{"formula": "(1 1 1) simple cubic Ge surface", "case": "6.2-Å-thick slab", "xc": "PBEsol", "workfunction [eV]": 4.7, "experiment": "Ge (Fd-3m): work function = 4.8 eV (single crystal, (111) face, 300 K, cleaved surface, photoelectric)"}
{"formula": "NiCoGeSi", "case": "(001)-oriented film, slab thickness of about 9 Å, indexed in the ordered cell, Co atoms nearest the surface replaced with Pt", "xc": "LDA", "workfunction [eV]": 4.9}
{"formula": "trigonal Te", "sg": "P3121", "case": "(0001) surface, 9.9 Å film", "xc": "r²SCAN", "workfunction [eV]": 4.7, "experiment": "Te (P3121): work function = 4.7 eV (polycrystal, preferred literature value)"}
{"formula": "Ni₃CuSn₂ intermetallic", "sg": "P-6m2", "case": "(11-20) slab, 4.3-Å-thick slab", "xc": "PBE", "workfunction [eV]": 4.4}
{"formula": "(0 0 1) cubic ZrN surface", "case": "9.1-Å-thick slab", "xc": "LDA", "workfunction [eV]": 2.3, "experiment": "ZrN (Fm-3m): work function = 3.9 eV"}
{"formula": "NiPt intermetallic", "sg": "R-3m", "case": "(10-10) slab, 4.6-Å-thick slab", "xc": "PBEsol", "workfunction [eV]": 5.3}
{"formula": "NbW2Mo3", "sg": "Cmm2", "case": "(010) surface, 4.5 Å film", "xc": "r²SCAN", "workfunction [eV]": 4.6}
{"formula": "TiNbAl₄ intermetallic", "sg": "Amm2", "case": "(0 1 0) slab, 7.8-Å-thick slab", "xc": "PBE", "workfunction [eV]": 4.2}
{"formula": "SnP (tin phosphide)", "case": "(100)-oriented film, ca. 12 Å thick", "xc": "rev-vdW-DF2", "workfunction [eV]": 4.8}
{"formula": "HfPdSi (hafnium palladium silicide)", "sg": "Pnma", "case": "(0 1 0) slab, 5.8-Å-thick slab", "xc": "PBE", "workfunction [eV]": 4.1}
{"formula": "RhPd intermetallic", "sg": "P4/mmm", "case": "(1 1 0) slab, 9.6-Å-thick slab", "xc": "PBE", "workfunction [eV]": 5.1}
{"formula": "WMoSe4", "case": "P substituting for Se (next to 2 Mo and 1 W) in a sheet, 1 in 24", "xc": "WC", "remark": "doubtful", "workfunction [eV]": 5.4}
{"formula": "Pt₃Se₄Te₂", "sg": "P3m1", "case": "two-dimensional structure, 2 layers thick", "xc": "PBE+D3(BJ)", "remark": "doubtful", "workfunction [eV]": 4.8}
{"formula": "(0 1 0) Ta₆CN₅ surface", "sg": "Amm2", "case": "4.6-Å-thick slab", "xc": "PBE", "workfunction [eV]": 4.4}
{"formula": "RuCuAl intermetallic", "sg": "F-43m", "case": "(1 1 0) slab, 7.9-Å-thick slab", "xc": "r²SCAN", "workfunction [eV]": 4.4}
{"formula": "MoP", "sg": "P-6m2", "case": "(11-20) surface, 6.5 Å film", "xc": "rev-vdW-DF2", "workfunction [eV]": 4.9}